Task: estimate the r2SCAN result for Sr₃VN₃ in Cmcm, orthorhombic.
Answer: ρ 4.500 g/cc, average nearest-neighbor distance ⟨dNN⟩ 2.155 Å, lattice parameter a 8.901 Å, cell length b 10.88 Å, cell length c 5.421 Å and ⟨dNN⟩ (V site, 3-fold coordination) 1.817 Å

Task: estimate the HSE06 result for BaZrSn2O7 in C2.
Answer: ρ 5.331 g/cc, average nearest-neighbor distance ⟨dNN⟩ 2.006 Å, lattice parameter a 7.601 Å, cell length b 9.181 Å, cell length c 5.222 Å and β (conventional cell) 98.89 °

Q: What does r2SCAN+D3(BJ) give for ZrSeTe in C2/m, monoclinic?
A: The ρ is 5.793 g/cc, the average nearest-neighbor distance ⟨dNN⟩ is 2.754 Å, the lattice parameter a is 14.47 Å, the cell length b is 3.890 Å, the cell length c is 6.728 Å and the β (conventional cell) is 115.7 °.

Task: estimate the r2SCAN result for Cu₃NbTe₄ in I4̄2m, tetragonal.
Answer: ρ 6.103 g/cc, average nearest-neighbor distance ⟨dNN⟩ 2.588 Å, lattice parameter a 6.018 Å, cell length c 11.93 Å and ⟨dNN⟩ (Te site, 4-fold coordination) 2.599 Å